pyrite-type lithium superoxide was studied in r²SCAN+D4, where its formation energy per atom equals -0.88 eV atom⁻¹.
The (110) surface of Nb2FePd (space group P4/mmm) (7.9 Å film) was studied in r²SCAN, where its surface energy per unit area equals 2.20 J m⁻².
Within r²SCAN+SOC, a neutral strontium vacancy in tetragonal SrPd2ZnGa (space group I-4m2) (simulation box of 25 atoms) is found to have a mean density of states in a window of roughly ±0.4 eV centred on EF of 0.402 states/eV per atom.
An ultrathin sheet of hexagonal tantalum ditelluride (space group P-6m2) (2L) was studied in r²SCAN+D3(BJ), where its work function Φ equals 5.07 eV.